Simulation summary

| Crystal | Case | Theory | Remark | Zn 2p3/2 binding energy (referenced to the vacuum level of the adsorbate-free surface, calibrated to one measured line) [eV] |
|---|---|---|---|---|
| hydroxylated wurtzite ZnO(0001), with 5.6 bridging OH per nm² | surface Zn atom (bonded to 4 O; 1.3 Å below the adsorbate-free surface's top heavy atom; one of 2 alike) beside reacted HF (split into F (on Zn) and H (on O)), coverage 0.92 per nm² | r2SCAN ΔSCF on r2SCAN+rVV10 geometries | its lab check passed, but had no case like this; the slab has an unscreened polarization field; the slab's own field lowers the top's lines by roughly 0.2 eV against the substrate's; its calibration, in a metal, may not carry over; other products may be lower | 1024.72 |
| bare amorphous InGaZnO4 substrate | surface Zn atom (bonded to 3 O, and to F of the adsorbate; 1.6 Å below the adsorbate-free surface's top heavy atom; one of 2 alike) beside reacted ClF3 (split into ClF2 (on In and O) and F (on Zn)), areal coverage of 0.86 per square nanometer | r2SCAN ΔSCF on r2SCAN+rVV10 geometries | its lab check passed, but had no case like this; one small patch, and a learned potential made the glass; its calibration, in a metal, may not carry over; other products may be lower | 1027.39 |